ordered GeS$_{0.25}$Se$_{0.5}$Te$_{0.25}$ (No. 6), +1.5% [010] uniaxial strain by LDA => calculated smallest direct gap 0.566 eV
Ti$_{4}$CN$_{3}$ (No. 65), -0.8% [001] uniaxial strain by GFN1-xTB (tight binding) => mean atomic volume 9.3 Å³ per atom